* orthorhombic Na3NiO2N in Cmc21: r2SCAN meta-GGA mass per unit volume 3.19 g/cc, E_hull (compound itself excluded from the hull) 229 meV per atom, E_coh 3.47 eV atom⁻¹
* double perovskite Sr2CoFeO6 in Fm-3m: r2SCAN+U mass per unit volume 5.68 g/cc, E_hull (compound itself excluded from the hull) 43 meV per atom, D(EF) 0.14 per eV per atom
* monoclinic K3Cu8Te2S4 in C2/m: r2SCAN meta-GGA mass per unit volume 4.97 g/cc, E_hull (compound itself excluded from the hull) 3 meV per atom, E_coh 3.52 eV atom⁻¹, D(EF) 0.27 per eV per atom
* ThMn2H6 in Imm2: r2SCAN meta-GGA mass per unit volume 7.10 g/cc, E_hull (compound itself excluded from the hull) 61 meV per atom, E_coh 3.19 eV atom⁻¹, D(EF) 0.15 per eV per atom
* cubic Cs2LiVO4 in F-43m: r2SCAN meta-GGA mass per unit volume 4.41 g/cc, E_hull (compound itself excluded from the hull) 52 meV per atom, E_coh 4.77 eV atom⁻¹
* trigonal NaVWCl6 in P312: r2SCAN+U+rVV10 mass per unit volume 3.59 g/cc, E_hull (compound itself excluded from the hull) 35 meV per atom
* hexagonal V3AsTe3 in P63/m: r2SCAN meta-GGA mass per unit volume 5.95 g/cc, E_hull (compound itself excluded from the hull) 38 meV per atom, E_coh 3.95 eV atom⁻¹
* trigonal S (sulfur) in P3121: DFT (PBE) mass per unit volume 1.53 g/cc, E_coh 3.02 eV atom⁻¹; vs measured: S (Fddd): cohesive energy 2.86 eV per atom; S (S8 molecular solid, Fddd): density 2.07 g/cm³ (298 K)
* cubic Nb3Ir in Pm-3n: r2SCAN meta-GGA mass per unit volume 11.46 g/cc, E_hull (compound itself excluded from the hull) -115 meV per atom, E_coh 7.09 eV atom⁻¹, D(EF) 0.54 per eV per atom; vs measured: density 11.52 g/cm³
* orthorhombic LiBa2AlSi2 in Imm2: r2SCAN meta-GGA mass per unit volume 3.56 g/cc, E_hull (compound itself excluded from the hull) 66 meV per atom, E_coh 3.51 eV atom⁻¹, D(EF) 0.44 per eV per atom
* orthorhombic BaMnO2 in Pna21: r2SCAN+U mass per unit volume 5.13 g/cc
* Mn4WN5 in I-4: r2SCAN meta-GGA mass per unit volume 6.50 g/cc, E_coh 5.06 eV atom⁻¹, D(EF) 0.344 per eV per atom